Simulation summary

Crystal & Symmetry & System & Functional & Result \\
\hline
CuAsF4 & Cmmm, orthorhombic & pressurized to 8 GPa & DFT-PBEsol & average DOS within approximately ±0.2 eV of the Fermi level 0.482 states/eV per atom; spin polarization near the Fermi level -61.36 %; largest on-site spin moment 0.171 μB \\
Ba3SrBi2 & Immm & +1.5% biaxial strain in the (010) plane & DFT (LDA) & average DOS within approximately ±0.2 eV of the Fermi level 0.352 states/eV per atom \\